InGaO3 II by HSE06 hybrid DFT -> computed largest spacing between adjacent energy levels near the Fermi level 3.316 eV, computed HOMO-LUMO energy gap ΔEHL 3.316 eV; vs experimental value: InGaO3 (β-Ga2O3 type, C2/m): band gap 3.3 eV (approximate)
trigonal Hf2ZrSn2Se10 (P-3m1, no. 164) by HLE16 -> computed largest spacing between adjacent energy levels near the Fermi level 0.862 eV, computed HOMO-LUMO energy gap ΔEHL 0.862 eV
tetragonal Al2BAs3 (I-4m2, no. 119), neutral arsenic antisite on the boron site (As_B), supercell of 30 atoms by HSE06 hybrid DFT (remark: doubtful) -> computed largest spacing between adjacent energy levels near the Fermi level 0.401 eV
monoclinic FeSeS (P21/c, no. 14), neutral iron vacancy (V_Fe), supercell of 24 atoms by GW (G0W0 from r²SCAN) -> computed largest spacing between adjacent energy levels near the Fermi level 0.736 eV
rhombohedral VMoF6 (R-3, no. 148), neutral molybdenum antisite on the vanadium site (Mo_V), supercell of 32 atoms by r²SCAN+rVV10 (remark: doubtful) -> computed largest spacing between adjacent energy levels near the Fermi level 1.098 eV
LuScZrO5 (Cmc21) by SCAN0 -> computed largest spacing between adjacent energy levels near the Fermi level 7.127 eV, computed HOMO-LUMO energy gap ΔEHL 7.127 eV
α-nickel(II) molybdate, tungsten-on-molybdenum substitution (W_Mo) (site 1 of 2), 25% W substitution by r2SCAN meta-GGA -> computed largest spacing between adjacent energy levels near the Fermi level 2.294 eV, computed HOMO-LUMO energy gap ΔEHL 2.294 eV; vs experimental value: undoped NiMoO4 (C2/m): optical gap 2.81 eV (powder, UV-Vis diffuse reflectance)
tetragonal RbBC4N4 (rubidium tetracyanoborate) (I41/a, no. 88), neutral rubidium vacancy (V_Rb), supercell of 40 atoms by r2SCAN meta-GGA -> computed largest spacing between adjacent energy levels near the Fermi level 6.439 eV, computed HOMO-LUMO energy gap ΔEHL 0.000 eV
monoclinic CaCr2Se4 (P2/m, no. 10), titanium-on-chromium substitution (Ti_Cr) (site 2 of 2), sublattice concentration 1/8 by GW (G0W0 from r²SCAN) (remark: doubtful) -> computed largest spacing between adjacent energy levels near the Fermi level 0.872 eV, computed HOMO-LUMO energy gap ΔEHL 0.872 eV
tetragonal InGaPAs (P-4m2, no. 115), neutral arsenic antisite on the phosphorus site (As_P) (next to 4 Ga), supercell of 32 atoms by DSH -> computed largest spacing between adjacent energy levels near the Fermi level 1.333 eV, computed HOMO-LUMO energy gap ΔEHL 1.333 eV
orthorhombic CdZn3Se2Te2 (Pmm2, no. 25), chlorine-on-selenium substitution (Cl_Se) (next to 4 Zn), sublattice concentration 1/8 by r2SCAN meta-GGA -> computed largest spacing between adjacent energy levels near the Fermi level 1.115 eV, computed HOMO-LUMO energy gap ΔEHL 0.000 eV
InGaTe2, free-standing 2D crystal by HSE03 -> computed largest spacing between adjacent energy levels near the Fermi level 1.867 eV, computed HOMO-LUMO energy gap ΔEHL 1.867 eV